Computed values

Task: estimate the r2SCAN+rVV10 with HSE06 band edges result for the WSi2(110)/single-layer SnS2 contact (remark: the sheet didn't stay whole; this method failed a lab check: a barrier's change between two contacts, against spectra).
Answer: Ec − EF at the interface 0.413 eV and EF − Ev at the interface 2.051 eV

Q: What does r²SCAN give for crystalline NbWC2 on top of amorphous Al2O3, interfacial oxygen 2 nm⁻² (remark: a learned potential made the glass; this method failed its lab check)?
A: The effective metal work function is 5.197 eV.

Q: What does r2SCAN+rVV10 with HSE06 band edges give for a cubic LaTe(100)/tetragonal K2MgH4(001) Schottky contact (remark: this method failed a lab check: a barrier's change between two metals on one substrate)?
A: The Ec − EF at the interface is 1.97 eV and the EF − Ev at the interface is 2.64 eV.

Q: What does r²SCAN give for largely disordered NiTa on top of amorphous HfO2, interfacial oxygen 7 nm⁻² (remark: a learned potential made the glass)?
A: The electrode work function (WF) after interface cleavage is 4.873 eV.